Simulation summary

- the gas-phase oxidative addition Rh(EtCp)(CO) + CH3OH → RhH(CH3O)(EtCp)(CO): ωB97X-D3(BJ) Hirshfeld charge on the Rh in the product 0.38 e